DFT results

## amorphous SiO2 with an OH coverage of 4.1 nm⁻², etch step (*O)3Si(OH) + HCl(g) + H2O(g) → (*O)3SiCl + H2O(g) + H2O(g) (HCl replacing OH, with H2O as the proton's relay), starting geometry around one Si atom: Si-O bonds of 1.59, 1.61, 1.64 and 1.65 Å, in a cell of 1.45 nm²
ωB97M-V//r2SCAN+rVV10 with a CCSD(T) cluster correction results
remark: r2SCAN+rVV10 missed its lab check on barriers; a higher saddle may lie on the way; one patch of a glass that a learned potential made; one site of one small amorphous model; the saddle covers only a later part of the step; the surface is metastable, as it has a lower form
activation energy E_a, referenced to the adsorbed state: 1.17 eV
E_TS − E_separated reactants: 0.25 eV
largest cumulative energy rise from any state to a later one on the reaction and desorption pathway: 1.40 eV

## Si(111) covered by 1 ML H (one per top Si atom), etch step Cl2(g) → Cl (on a further Si) + Cl (on a further Si), with the surface's Si-Si and Si-Si parted (the first reaction of Cl2 near the Si-Si back bond of (*Si)SiCl3; once the site has reacted with 2 HCl), 1.15 nm² surface cell
rev-vdW-DF2//r2SCAN+rVV10 results
remark: r2SCAN+rVV10 missed its lab check on barriers; another bond may react more easily
activation energy E_a, referenced to the adsorbed state: 0.60 eV
E_TS − E_separated reactants: 0.35 eV
energy barrier for the back reaction: 1.16 eV
max_(i<j) (E_j − E_i) along the reaction path: 0.60 eV